Computed values

* bare TiN(100), reaction [C2H3O2]* + WF6 → F* + [C2H3O2]WF5* at a full inhibitor layer of acetic acid (bound by AcOH → C2H3O2* + ½ H2; 5.6 per nm²), less one molecule per cell,, 1.78 nm² cell, gas at 10 Pa: transition-state theory on r2SCAN+rVV10 (remark: not checked against measurements; from a constrained structure, not a true saddle; with estimated vibrations) Arrhenius activation energy referenced to the adsorbed state at 400 °C 1.97 eV, log10 of the pre-exponential factor for the reaction from the adsorbed state in s⁻¹ at 400 °C 13.3, lg(k/s⁻¹) for the reaction starting from the adsorbed state, 400 °C -1.5, log10 of the site-normalised forward rate (s⁻¹) at 400 °C, reverse step neglected -1.5
* bare W(110) slab, reaction HfCp(NMe2)3 → C11H22HfN3* + H* (by C-H scission; HfCp(NMe2)3 = (cyclopentadienyl)tris(dimethylamido)hafnium) at a full inhibitor layer of methanesulfonic acid (bound by MeSO3H → CH3SO3* + ½ H2; 6.1 per nm²), less one molecule per cell,, lateral cell area 1.48 nm², under 10 Pa of gas: transition-state theory on r2SCAN+rVV10 (remark: not checked against measurements; a lower path may exist; the inhibitors move aside, over an unknown barrier; with estimated vibrations) Arrhenius activation energy referenced to the adsorbed state at 250 °C 2.30 eV, log10 of the pre-exponential factor for the reaction from the adsorbed state in s⁻¹ at 250 °C 8.2, lg(k/s⁻¹) for the reaction starting from the adsorbed state, 250 °C -13.9, log10(k_−1/s⁻¹) for the reverse step at 250 °C 8.9, log10 of the reaction probability per impingement at T = 250 °C -25.8